Crystal; Symmetry; System; Functional; Remark; Result
BaAg2GeSe4; I222, No. 23; holmium atom occupying a silver lattice site, at the defect's most favorable μ limit; r2SCAN+rVV10 with HSE06 band edges; further charges may be stable; formation energy (E_F = E_g/2) 2.86 eV
BN; F-43m; Si migration by the interstitial mechanism, zinc-blende, charge +2; HSE06; -; migration barrier in all three dimensions 4.44 eV
tantalum nickel phosphide (TaNiP); Pnma, No. 62; -; r2SCAN; -; "total DOS at the Fermi energy calculated with SOC 0.12 per eV per atom; atomisation energy per atom including spin-orbit effects 5.96 eV/atom"
cubic Si3N4; -; oxygen atom occupying a nitrogen lattice site; HSE06; -; "E(+1/-1) - E_VBM 4.36 eV; E_CBM - E(+1/-1) 0.40 eV"
Co-Ni compound Co5Ni; P-62m, No. 189; (10-11) slab, half a layer of Co termination above Co, Co and Ni; r2SCAN; -; surface energy 2.74 J/m^2
aluminum selenide (AlSe); P63/mmc, No. 194; -; r2SCAN+rVV10; -; "layer height h from lowest to highest nucleus 4.87 Å; monolayer strain on release from the crystal 0.0 %; basal spacing of the crystal 8.24 Å; closest interlayer contact distance 4.01 Å"
lanthanum gadolinium oxide (La5Gd3O12); P1, No. 1; (010) slab, LaO2 termination above La2O2, from the bulk band edges; HSE06; -; IP 5.20 eV
molybdenum oxide (MoO3); Pna21, No. 33; self-trapped hole polaron; r2SCAN; -; "E_ST 0.33 eV; E_t − E_v 1.01 eV; lattice deformation energy 0.68 eV; barrier height for site-to-site hopping 0.08 eV"